Simulation summary

* Y2La4O9 (C2/m): GGA-PBEsol hole mass (harmonic mean over directions) 1.888 m_e